Simulation summary

compound & symmetry & method & result \\
\hline
BaNiN & P4$_2$/mmc & r²SCAN+rVV10 & share of sunlight that a flat surface absorbs 57 %; plasmonic quality −ε1/ε2 at 633 nm 0.00; reflectance at 633 nm 30 % \\
ThMo$_2$SiC & Cmcm & r²SCAN & share of sunlight that a flat surface absorbs 42 %; plasmonic quality −ε1/ε2 at 450 nm 0.00; reflectance at 450 nm 50 %; contrast of the reflectance between polarisations at 450 nm 10 points \\
BaAu$_2$Ga$_2$ & I4/mmm & r²SCAN & share of sunlight that a flat surface absorbs 36 %; plasmonic quality −ε1/ε2 at 633 nm 0.28; reflectance at 633 nm 64 %; transmittance of daylight through a film 10 nm thick 24 %; contrast of the reflectance between polarisations at 633 nm 9 points; ratio of the second-greatest to the greatest of the three principal plasma energies 1 \\
BaTlSn$_4$ & P6/mmm & r²SCAN & share of sunlight that a flat surface absorbs 31 %; plasmonic quality −ε1/ε2 at 800 nm 0.71; reflectance at 800 nm 67 %; transmittance of daylight through a film 10 nm thick 20 %; contrast of the reflectance between polarisations at 800 nm 38 points \\
SrPt2Al2 & I4/mmm & r²SCAN & share of sunlight that a flat surface absorbs 28 %; plasmonic quality −ε1/ε2 at 633 nm 1.47; reflectance at 633 nm 73 %; transmittance of daylight through a film 10 nm thick 49 %; contrast of the reflectance between polarisations at 633 nm 12 points \\
PtTe & R$\bar{3}$m & r²SCAN & share of sunlight that a flat surface absorbs 36 %; plasmonic quality −ε1/ε2 at 633 nm 0.27; reflectance at 633 nm 63 %; transmittance of daylight through a film 10 nm thick 24 % \\
SrCu2As2 & I4/mmm & r²SCAN & share of sunlight that a flat surface absorbs 52 %; plasmonic quality −ε1/ε2 at 633 nm 0.11; reflectance at 633 nm 42 %; transmittance of daylight through a film 10 nm thick 48 % \\
Sc2H3Cl2 & R-3m & r²SCAN+rVV10 & share of sunlight that a flat surface absorbs 71 %; plasmonic quality −ε1/ε2 at 633 nm 0.00; reflectance at 633 nm 22 % \\